DFT results

When Ti2Al3InN6 in P1, No. 1 is calculated with PET-OMAD-S (machine-learned potential), the volume is 12 Å³ per atom.